Simulation summary

Cd₅TiSc₄ (space group P4/mmm, No. 123), -1% biaxial strain in the (110) plane
functional: GGA-PBEsol
magnetization M: 0.07 Bohr magnetons per atom

PbSn₄As₂ (space group P1, No. 1)
functional: LDA
mean density of states in a window of roughly ±0.4 eV centred on EF: 0.267 states/eV per atom

AuAlB₄ (space group P6/mmm, No. 191), at 6 GPa
functional: r²SCAN
cell parameter a: 3.008 Å
c lattice constant: 7.069 Å
D_calc: 8.009 g/cm³
average nearest-neighbour interatomic distance: 1.986 Å
shortest Al nearest-neighbour distance: 2.297 Å
maximum first-shell Al–neighbour separation r_max: 2.297 Å

Na2NiCuAs2 (space group P-6m2)
functional: HSE
formation energy: -0.20 eV atom⁻¹

MgGaInO₄ (space group R3m, No. 160)
functional: optB88-vdW
volume per atom: 12.2 A^3/atom

Sn₄Mn (space group Fmmm, No. 69)
functional: r²SCAN
magnetization M: 0.00 Bohr magnetons per atom

C₄H₁₀Cl₂N₁₀Zn (space group C2/c, No. 15), +2.4% biaxial strain in the (001) plane
functional: ωB97X
theoretical Eg^dir: 10.50 eV

RuMnCaSi₂ (space group I4̄m2, No. 119), spins 120° spiral
functional: HSE
remark: doubtful
energy relative to the ferromagnetically initialized state: 177.9 meV per Mn atom